First-principles data

Formula  System  Theory  Remark  Standard deviation over sites of the formation energy (charge -1) [eV]
one Cl atom replacing one O atom in amorphous Ga-Zn oxide (Ga:Zn atomic ratio 2:1)  E$_F$ = E$_{CBM}$, μ referenced to ½Cl$_2$ and ½O$_2$  r2SCAN meta-GGA  a learned potential made the glass; not checked against measurements; some of its traps are shallow in r2SCAN, and may ionise in a larger cell  0.46
a-In-Sn-O (In:Sn = 5:1) containing an H_i defect  E$_F$ at the CBM, referenced to ½H$_2$  HSE06 (relaxed in HSE06)  a learned potential made the glass; not checked against measurements; some of its traps are shallow in r2SCAN, and may ionise in a larger cell  0.59